Simulation summary

[r²SCAN+U] Ba2BiFeO6 in Fm-3m: crystallographic density D_x = 7.47 g/cm3
[r²SCAN+rVV10] Sn3NbTe5 in P1: crystallographic density D_x = 6.44 g/cm3, energy relative to competing phases = 33 meV per atom, energy of cohesion = 3.64 eV atom⁻¹, total DOS at the Fermi energy = 0.36 per eV per atom
[r²SCAN+rVV10] MgRu3Sb3 in P1: crystallographic density D_x = 9.13 g/cm3, energy relative to competing phases = 87 meV per atom, energy of cohesion = 4.52 eV atom⁻¹, total DOS at the Fermi energy = 0.27 per eV per atom
[r²SCAN+rVV10] SmBe2ScS5 in Pnma: crystallographic density D_x = 3.78 g/cm3, energy relative to competing phases = 72 meV per atom
[r2SCAN meta-GGA] NaLi3Hg2O4 in Pm: crystallographic density D_x = 5.94 g/cm3, energy relative to competing phases = 39 meV per atom, energy of cohesion = 3.18 eV atom⁻¹
[r²SCAN+rVV10] Bi2Be3P4 in #164: crystallographic density D_x = 6.04 g/cm3, energy relative to competing phases = 334 meV per atom, energy of cohesion = 3.40 eV atom⁻¹, total DOS at the Fermi energy = 0.27 per eV per atom
[r²SCAN+U+rVV10] AlWO2Cl4 in C2/m: crystallographic density D_x = 4.28 g/cm3, energy relative to competing phases = 66 meV per atom
[r²SCAN+U] Sc2ZnGeO6 in #14: crystallographic density D_x = 4.90 g/cm3
[r²SCAN+rVV10] TlBiSe2 in R-3m: crystallographic density D_x = 8.05 g/cm3, energy relative to competing phases = -48 meV per atom, energy of cohesion = 3.08 eV atom⁻¹
[r2SCAN meta-GGA] MoMgBaO5 in #2: crystallographic density D_x = 4.29 g/cm3, energy relative to competing phases = 168 meV per atom, energy of cohesion = 5.59 eV atom⁻¹
[r2SCAN meta-GGA] AlIrBa in #129: crystallographic density D_x = 6.98 g/cm3, energy relative to competing phases = 102 meV per atom, energy of cohesion = 4.84 eV atom⁻¹, total DOS at the Fermi energy = 0.20 per eV per atom
[r2SCAN meta-GGA] NbRh2NaO6 in #146: crystallographic density D_x = 6.24 g/cm3, energy relative to competing phases = 44 meV per atom, energy of cohesion = 5.32 eV atom⁻¹
[r²SCAN+rVV10] PdCo4 in #87: crystallographic density D_x = 9.79 g/cm3, energy relative to competing phases = 71 meV per atom, energy of cohesion = 4.82 eV atom⁻¹, total DOS at the Fermi energy = 0.85 per eV per atom
[r2SCAN meta-GGA] CrS2 in Fd-3m: crystallographic density D_x = 3.52 g/cm3, energy relative to competing phases = 155 meV per atom, total DOS at the Fermi energy = 0.80 per eV per atom
[r2SCAN meta-GGA] Th2CeP2N2 in #166: crystallographic density D_x = 7.80 g/cm3, energy relative to competing phases = -8 meV per atom, energy of cohesion = 6.41 eV atom⁻¹
[r2SCAN meta-GGA] ZnSr2SiS5 in #4: crystallographic density D_x = 3.36 g/cm3, energy relative to competing phases = 109 meV per atom, energy of cohesion = 4.25 eV atom⁻¹
[r2SCAN meta-GGA] PrZn3WN5 in P21: crystallographic density D_x = 7.19 g/cm3, energy relative to competing phases = 61 meV per atom
[r2SCAN meta-GGA] Y2Ge2VN5 in #113, spin-unpolarized: crystallographic density D_x = 5.03 g/cm3, energy of cohesion = 5.41 eV atom⁻¹
[r²SCAN+rVV10] Pd3Ru2Sb5 in #31: crystallographic density D_x = 9.65 g/cm3, energy relative to competing phases = 39 meV per atom, energy of cohesion = 4.39 eV atom⁻¹, total DOS at the Fermi energy = 0.37 per eV per atom
[r2SCAN meta-GGA] BeRhLi4H4 in #99: crystallographic density D_x = 2.82 g/cm3, energy relative to competing phases = 20 meV per atom, energy of cohesion = 2.97 eV atom⁻¹, total DOS at the Fermi energy = 0.12 per eV per atom
[r²SCAN+rVV10] ZnAlPO in Pca21: crystallographic density D_x = 3.79 g/cm3, energy relative to competing phases = 199 meV per atom, energy of cohesion = 4.39 eV atom⁻¹
[r2SCAN meta-GGA] CuHfF2 in P1: crystallographic density D_x = 8.97 g/cm3, energy relative to competing phases = 105 meV per atom, energy of cohesion = 5.51 eV atom⁻¹, total DOS at the Fermi energy = 0.18 per eV per atom
[r²SCAN+rVV10] Cd3Hg2SeS4 in #119: crystallographic density D_x = 6.06 g/cm3, energy relative to competing phases = 20 meV per atom, energy of cohesion = 2.60 eV atom⁻¹
[r²SCAN+rVV10] HfSbSiSe6 in #14, spin-unpolarized: crystallographic density D_x = 5.64 g/cm3, energy of cohesion = 4.13 eV atom⁻¹, total DOS at the Fermi energy = 0.156 per eV per atom
[r²SCAN+rVV10] V7Si4Se18 in #12: crystallographic density D_x = 4.91 g/cm3, energy of cohesion = 4.32 eV atom⁻¹
[r2SCAN meta-GGA] RhMn6Si in #225: crystallographic density D_x = 7.14 g/cm3, energy relative to competing phases = 104 meV per atom, energy of cohesion = 3.89 eV atom⁻¹, total DOS at the Fermi energy = 0.68 per eV per atom
[r²SCAN+U+rVV10] TiPb3O4 in #6: crystallographic density D_x = 8.78 g/cm3, energy relative to competing phases = 56 meV per atom, total DOS at the Fermi energy = 0.08 per eV per atom
[r2SCAN meta-GGA] SrCuSb2O5 in P-1: crystallographic density D_x = 5.60 g/cm3, energy relative to competing phases = 82 meV per atom, energy of cohesion = 4.52 eV atom⁻¹, total DOS at the Fermi energy = 0.02 per eV per atom
[r2SCAN meta-GGA] WGa2CaTe6 in #2: crystallographic density D_x = 5.50 g/cm3, energy relative to competing phases = 71 meV per atom, energy of cohesion = 3.49 eV atom⁻¹, total DOS at the Fermi energy = 0.18 per eV per atom
[r²SCAN+rVV10] Y2FeS5 in P21/c: crystallographic density D_x = 4.06 g/cm3, energy relative to competing phases = 80 meV per atom, energy of cohesion = 5.27 eV atom⁻¹
[r2SCAN meta-GGA] Ir4MnGe in #164: crystallographic density D_x = 17.53 g/cm3, energy relative to competing phases = 184 meV per atom, energy of cohesion = 6.03 eV atom⁻¹, total DOS at the Fermi energy = 0.54 per eV per atom
[r2SCAN meta-GGA] CrPa2Si2 in #55, spin-unpolarized: crystallographic density D_x = 10.25 g/cm3, energy of cohesion = 5.48 eV atom⁻¹, total DOS at the Fermi energy = 0.872 per eV per atom